orthorhombic Sb2OS2 (antimony oxysulfide) (space group Cmc2_1, no. 36) by HSE06 -> calculated bandgap 1.0 eV
PtSSe, Te substituting for Se (site 2 of 3) in a sheet, 1 in 9 by MS0 (remark: doubtful: it includes the strain energy of another functional's geometry) -> energy of substitution 0.2 eV